Hg3Zn in Pm-3m; PW91; average DOS within approximately ±0.2 eV of the Fermi level 0.358 states/eV per atom; ⟨vF⟩ 9.897 10⁵ m/s